First-principles data

Formula & Symmetry & Functional & E$_{form}$ [eV atom⁻¹] \\
\hline
(As4SeS2)(As4S3)2 & P-1 & r2SCAN+D4 & -0.12 \\
ordered Cd$_{0.2}$Zn$_{0.8}$S & P3m1 & r2SCAN+rVV10 & -0.91 \\
SrSi4O9 & P-6c2 & r2SCAN & -3.08 \\
As$_2$BFe$_4$ & I4/mcm & r2SCAN & -0.09 \\